First-principles data

Calculations on the aqueous GeH2(SiH3)-SiH3 + F⁻ reaction (Ge–Si cleavage, SiGe cluster model) (explicit solvation by 2 further H2O, 1 mol dm⁻³ etchant, direct mechanism involving no adduct, as an alternative to the lowest route found) with PBE0-D3(BJ)/SMD//B3LYP-D4 (remark: this method missed its lab check; ωB97M-V's barriers for Ge and SiGe are far above those from measured etch rates) yield a largest free energy barrier at 25 °C measured from the reactants or any preceding minimum of 157.9 kJ/mol.
Calculations on SiGe etching by aqueous HF2⁻ plus NH4⁺ (cluster Ge(SiH3)2(OH)-SiH3, Ge-Si bond broken) (with 3 extra waters treated explicitly, 1 mol L⁻¹ preassembled etchant, direct pathway involving no adduct) with PBE0-D3(BJ)/SMD//B3LYP-D4 (remark: this method missed its lab check; ωB97M-V's barriers for Ge and SiGe are far above those from measured etch rates) yield a largest free energy barrier at 25 °C measured from the reactants or any preceding minimum of 154.2 kJ/mol and a per-bond log10 TST rate (rate in s⁻¹) for 1 M preassociated etchant at T = 25 °C of -14.2.
With ωB97M-V/SMD//B3LYP-D4, we obtain for HCl-induced Zr–N bond rupture in the oxidized zirconium nitride surface model ZrF3-NH2 under aqueous conditions (3 additional explicit water molecules, 1 M preassociated etchant, incoming ligand binds to the metal first) (remark: this method missed its lab check; the metal has fewer neighbors than in many solids, so may react far more easily than its film; the metal may hold too few waters; ωB97M-V's barriers on metals are below measured ones) a largest free energy barrier at 25 °C measured from the reactants or any preceding minimum of 45.7 kJ/mol and a per-bond log10 TST rate (rate in s⁻¹) for 1 M preassociated etchant at T = 25 °C of 4.8.
Calculations on the aqueous oxidation of the Si-H bond of SiH3-H by H2O2 with HF (3 further explicit waters, etchant at 1 mol/L, its parts already together, one-step oxidation) with LC-ωPBE-D3(BJ)/SMD//B3LYP-D4 (remark: this method missed its lab check) yield a largest free energy barrier at 25 °C measured from the reactants or any preceding minimum of 157.1 kJ/mol and a per-bond log10 TST rate (rate in s⁻¹) for 1 M preassociated etchant at T = 25 °C of -14.7.